1. KMg$_{2}$N$_{2}$ [C2/m]: DFT (r2SCAN) atomic volume 15.3 Å³/atom
2. Al$_{2}$AuPd$_{2}$Sr [Cmmm]: DFT (r2SCAN) atomic volume 19.2 Å³/atom
3. Al$_{2}$Ge$_{2}$Sr [P$\bar{3}$m1]: r²SCANh atomic volume 23.0 Å³/atom
4. VZn [P4/nmm]: DFT (r2SCAN) atomic volume 13.8 Å³/atom